With r2SCAN+rVV10, we obtain for a polar o-phase (Pca21) HfO2 (111) film with 5 layers of metal ions and vacuum on both sides (polar axis c, with 1 × (O²⁻ added on the positive face and O²⁻ taken off on the negative face) per 45 Å² cell) (remark: not checked against measurements) a mean cation Bader charge in cation layer 1 (counted from the polarization's positive face) of 2.61 e, a mean cation Bader charge in cation layer 2 (counted from the polarization's positive face) of 2.66 e, a mean cation Bader charge in cation layer 3 (counted from the polarization's positive face) of 2.66 e, a mean cation Bader charge in cation layer 4 (counted from the polarization's positive face) of 2.66 e and a mean cation Bader charge in cation layer 5 (counted from the polarization's positive face) of 2.62 e.

Calculations on a Zr atom (in C6H18N3Zr; bonded to 3 N, and to 3 O of the surface) of reacted ZrCp(NMe2)3 (split into C6H18N3Zr (on Al and O) and C5H5 (on Al)) on bare α-Al2O3(0001) (coverage 0.73 per nm²) with HSE06 ΔSCF on r2SCAN+rVV10 geometries (remark: its lab check passed, but had no case like this; its calibration, in a metal, may not carry over; other products may be lower; less sure, as electrons probably drifted into a level that the hole pulls down; less sure for a transition metal in a compound) yield a core-level Zr 3d5/2 binding energy (from the vacuum level of the adsorbate-free surface, calibrated to one measured line) of 186.84 eV.

Calculations on CHCHCHCHC adsorbed on Ni(111) with optB88-vdW//rev-vdW-DF2 (remark: the same calculation in rev-vdW-DF2 missed its lab check) yield a formation energy (against CH4(g) and H2(g)) of 5.23 eV.

Calculations on oxygen vacancy near the a-SiO2/a-InGaZnO4 interface (0.8 Å into the amorphous InGaZnO4 from interface 1, total charge 0, reaction: among the atoms of the O vacancy + H2, a step that breaks Ga-H, In-O, In-O, In-Si and O-H and forms Ga-H, In-O, In-O and Si-H) with r2SCAN + transition-state theory with a kT/h prefactor (remark: one path at one site in one model; a more direct path may be much lower; not checked against measurements) yield a log10 of the zero-point-corrected forward rate per second (at 125 °C) of -2.7, a log10 of the zero-point-corrected forward rate per second (at 400 °C) of 3.9, a log10 of the zero-point-corrected reverse rate per second (at 125 °C) of -7.1 and a log10 of the zero-point-corrected reverse rate per second (at 400 °C) of 1.3.

Calculations on Th segregated at the Σ5 (310)[001] symmetric tilt grain boundary in fcc Ir (solute coverage of one atom per 0.94 nm²) with RPBE (remark: the same calculation in r2SCAN missed its lab check) yield a segregation energy from a substitutional site in bulk Ir (negative if bound) (most stable site) of -3.61 eV.

With HSE06 on r2SCAN+rVV10 geometries, we obtain for wurtzite Zn0.67Mg0.33O alloyed with Be at 8.33% of the cation sites (stress-free, one Zn28Mg16Be4O48 SQS, most favourable unconstrained ferroelectric reversal path identified in a cell of 48 f.u.) a calculated band gap (at the transition state) of 3.52 eV.

With PBEsol, we obtain for oxygen-deficient ferroelectric o-phase ZrO2 (Pca2_1), uncompensated, O-site vacancy fraction 3.12% ((111)-oriented film, +2% biaxial strain, Zr32O62 supercell) (remark: not checked against measurements) a lattice constant a of 5.298 Å, a lattice constant b of 5.091 Å and a lattice constant c of 5.085 Å.

With r2SCAN + a Boltzmann size-effect model, we obtain for ZrNi2Al5 (I4/mmm, #139) (monocrystalline with (111) top facet, current flow in the plane of that facet and normal to [1-10], zero surface specularity) (remark: not checked against measurements; its bulk resistivity comes from a calculation that missed its lab check) a thin-film resistivity at 295 K (5 nm thick) of 69.0 μΩ cm, a thin-film resistivity at 295 K (10 nm thick) of 48.3 μΩ cm and a thin-film resistivity at 295 K (20 nm thick) of 36.9 μΩ cm.

With ωB97M-V//ωB97X-D3(BJ), we obtain for the gas-phase dissociation Rh(OMe)⁻ → Rh + OCH3⁻ (remark: not checked against measurements; a ground state's spin is unsure; spin-contaminated; an atom's spin-orbit lowering may be too small) a dissociation energy at 0 K of 2.16 eV.

With r2SCAN-D4//ωB97X-D3(BJ), we obtain for the gas-phase dissociative ionization e⁻ + GaCl2I → GaClI + Cl⁺ + 2 e⁻ (remark: not checked against measurements) a thermochemical threshold energy at 0 K of 17.01 eV.

Calculations on N-doped amorphous Ga-Zn-O (one N_O, Ga:Zn = 2:1) (relative to half a molecule each of N2 and O2, electron chemical potential at the CBM, O site originally bonded to Ga at 1.89, 1.93 and 1.96 Å) with r2SCAN (remark: a learned potential made the glass; not checked against measurements, and a related check on crystals missed; one site in one model; includes a lasting rearrangement of the glass) yield a formation energy (charge +1) of 5.74 eV and a formation energy (charge -1) of 3.28 eV.

Calculations on an O atom (bonded to 3 In and 1 Ga; 2.96 Å from the defect) at interstitial H (charge -1; as H on metal; nearest metals In at 1.7 Å, In at 2.1 Å, Zn at 2.5 Å, In at 3.2 Å and In at 3.4 Å) in amorphous InGaZnO_x (In/Ga/Zn molar ratio 2/1/1) with r2SCAN (remark: such values missed their lab check; a learned potential made the glass; usually not the lowest form at this charge; includes a lasting rearrangement of the glass) yield a quadrupole coupling C_Q of ¹⁷O of 2.32 MHz and a field-gradient asymmetry η of 0.46.

Calculations on the gas-phase dissociative ionization e⁻ + Sn(CH2SiMe3)Cl3 → Sn(CH2SiMe3)Cl2⁺ + Cl + 2 e⁻ with r2SCAN-D4//ωB97X-D3(BJ) (remark: not checked against measurements) yield a thermochemical threshold energy at 0 K of 11.05 eV.

Calculations on BaCuAs (P63/mmc, #194) (at the r2SCAN equilibrium geometry) with LAK (remark: without dispersion, so weakly bound layers or chains may lie too far apart; its Fermi surface is small, so slight doping could change this greatly; it has a gap, or nearly one, in some functional, so may be no metal) yield a ballistic conductance per area (across the (0001) plane) of 0.0130 ×10¹⁵ S/m², a ballistic conductance per area (across the (10-10) plane) of 0.0204 ×10¹⁵ S/m², a ballistic conductance per area (across the (11-20) plane) of 0.0204 ×10¹⁵ S/m² and a ballistic conductance per area (across the (10-11) plane) of 0.0196 ×10¹⁵ S/m².

With RPBE//rev-vdW-DF2, we obtain for the RhSi(201) surface (Pnma, #62) (outer planes as cut: RhSi/Rh/Si/Si at depths of 0.0/0.3/0.6/1.0 Å, axes: 5.6 × 3.1 × 6.4 Å) (remark: not checked against measurements) a work function of 4.40 eV.

With r2SCAN-D4//ωB97X-D3(BJ), we obtain for the gas-phase dissociative ionization e⁻ + Ir(MeCp)2 → Ir(MeCp) + MeCp⁺ + 2 e⁻ (remark: not checked against measurements; a ground state's spin is unsure) a thermochemical threshold energy at 0 K of 12.29 eV.

Calculations on tetragonal ZrO2 (P42/nmc) with cation sites 3.12% occupied by Sn and O sites 1.56% vacant, uncompensated (fully relaxed, single Zr31SnO63 SQS) with r2SCAN+rVV10 (remark: this method missed its lab check) yield a mean static permittivity (at fixed strain) of 47.3, a lowest principal static permittivity (at fixed strain) of 19.1, a middle principal static permittivity (at fixed strain) of 60.9 and a highest principal static permittivity (at fixed strain) of 61.8.

With r2SCAN on an unrelaxed geometry taken from a crystal, we obtain for gaseous Rh2(C8H10F3N2)4 (C8H10F3N2 has SMILES CC(C)(C)c1cc(C(F)(F)F)[n-]n1) (from the crystal with space group I41/a, 2 formula units per primitive cell, an ordered model of a disordered crystal) an energy of the S = 1 state relative to the S = 0 state of 131 kJ/mol, an energy of the S = 2 state relative to the S = 0 state of 336 kJ/mol and an energy of the S = 3 state relative to the S = 0 state of 585 kJ/mol.

Calculations on Pt5AlP (P4/mmm, #123) (at the r2SCAN equilibrium geometry) with PBEsol + Boltzmann transport with a constant mean free path (remark: not checked against measurements) yield a transverse orbital magnetoresistance Δρ/ρ (averaged over three axes, with field times mean free path at 100 T nm) of 1.5 %, a transverse orbital magnetoresistance Δρ/ρ (averaged over three axes, with field times mean free path at 1000 T nm) of 47 %, a longitudinal orbital magnetoresistance Δρ/ρ (averaged over three axes, with field times mean free path at 100 T nm) of 0.39 % and a longitudinal orbital magnetoresistance Δρ/ρ (averaged over three axes, with field times mean free path at 1000 T nm) of 10 %.

Calculations on polar orthorhombic (Pca21) ZrO2 with Sc on 3.12% of the cation sites and Cl on 1.56% of the anion sites (stress-free, one quasi-random Zr31ScO63Cl cell, single domain, axis 1 the long one and 3 along the polarization as counted from fluorite) with r2SCAN+rVV10 (remark: not checked against measurements) yield a piezoelectric constant d33 of -2.9 pm/V, a piezoelectric constant d31 of -2.8 pm/V, a piezoelectric constant d32 of -3.3 pm/V, a piezoelectric constant d15 of -3.4 pm/V, a piezoelectric constant d24 of 8.3 pm/V and a piezoelectric constant d33,f of a clamped film (along c) of -4.83 pm/V.

Calculations on the reaction BCl3(g) → BCl2* + Cl* (dissociative adsorption) at the two atoms of one dimer (bare Si and bare Si) on otherwise H-covered Si(001)-2×1 (2.36 nm² cell) with r2SCAN+rVV10 (remark: this method missed its lab check on barriers; no saddle was found) yield an activation barrier (from the start of the path) of 0.00 eV.

With r2SCAN+rVV10, we obtain for the reaction La-O + H2O → La-OH + H-O of one molecule with one La-O bond in vitreous LaAlO3 (reaction at one typical 2.48 Å bond, where the attacked La has 8 O ligands and the departing O binds 4 La at 94°, 98° and 147° to that bond) (remark: a learned potential made the glass; other bonds change too) a zero-point correction to the energy of the molecule beside the bond before it reacts (relative to the free gas and the empty glass) of 0.12 eV.

Calculations on a short-circuited capacitor of tetragonal P4mm BaTiO3(001) with O-terminated RuO2(110) electrodes (11 cation planes thick, ending in BaO, rutile RuO2 strained to fit the film, single domain) with LDA on r2SCAN+rVV10 geometries (remark: the same calculation in r2SCAN+rVV10 missed its lab check; an interface reacted; sensitive to spin; includes any change in the interface's bonding) yield a change in the electron barrier on polarization switching (pointing away from the electrode minus toward it) of 0.07 eV.

Calculations on the reaction SiF2I2* → SiF2I* + I* on Si-terminated C49-TiSi2(021) (axes a < c < b) with RPBE//rev-vdW-DF2 (remark: the reactant is unbound in this method, so this means little) yield an activation barrier from the adsorbed reactant of 0.41 eV.

With HSE06 on r2SCAN geometries, we obtain for an O atom (bonded to 2 In and 1 Ga; 3.65 Å from the defect) at an O vacancy (charge +2; the missing O was bonded to 3 In; nearest metals In at 2.6 Å, In at 2.6 Å, In at 2.7 Å, In at 3.1 Å and In at 3.5 Å) in amorphous InGaZnO_x (In/Ga/Zn molar ratio 3/1/1) (remark: such values missed their lab check; a learned potential made the glass) a quadrupole coupling C_Q of ¹⁷O of 6.18 MHz.

With ωB97M-V//ωB97X-D3(BJ), we obtain for gaseous RhH⁺ (cation of: rhodium monohydride) a ground-state spin multiplicity of 2.

Calculations on monoclinic (P21/c) Hf0.5Zr0.5O2 (clamped to the polar phase's (111) plane at +1% biaxial strain, in its own lowest orientation, one quasi-random Hf16Zr16O64 cell) with r2SCAN+rVV10 yield a density of 8.373 g/cm³ and an effective polar phonon frequency of 343 cm-1.

With r2SCAN + spin-orbit coupling, we obtain for NaCl-type HgTe (at the r2SCAN equilibrium geometry) (remark: without dispersion, so weakly bound layers or chains may lie too far apart; the lattice has imaginary phonons at 295 K in one or more functionals) a mean Fermi velocity of 9.23 ×10⁵ m/s.

With rev-vdW-DF2, we obtain for the CH3C(CH3)CH3 adsorbate on an ε-TaN(10-11) slab with N termination a shortest bond from adsorbate C to surface Ta of 2.33 Å, a shortest bond from adsorbate H to surface Ta of 2.04 Å, a C-C bond length within the adsorbate of 1.53 Å and a C-H bond length within the adsorbate of 1.16 Å.

Calculations on Hf replacing Ba in tetragonal perovskite BaTiO3 (best-case growth conditions for incorporation, μ_Hf = -2.57 eV and μ_Ba = -2.29 eV with the elemental standard states as zero) with r2SCAN with HSE06 band edges (remark: the perfect host is probably unstable at 0 K; not checked against measurements) yield a formation energy with Fermi level at valence band top (charge +2) of -4.60 eV and a formation energy with Fermi level in mid gap of -1.30 eV.

Calculations on the gas-phase dissociation InMe(SMe)⁻ → InMe⁻ + SMe with ωB97M-V//ωB97X-D3(BJ) (remark: not checked against measurements) yield a dissociation energy at 0 K of 3.30 eV.

With PBEsol (partly with r2SCAN force constants) + T-matrix and Boltzmann transport, we obtain for Ta replacing In in bixbyite In2O3 (Ia-3, #206) (In site with C2 symmetry, charge state +2, free-carrier scattering neglected, defect concentration 1 × 10²⁰ cm⁻³, at 300 K, within the RTA) (remark: the same calculation in r2SCAN missed its lab check on dopants that give free carriers; the defect's scattering is probably a little low) a phonon frequency (below which 50% of the heat is carried) of 1.4 THz and a phonon mean free path (below which 50% of the heat is carried) of 130 nm.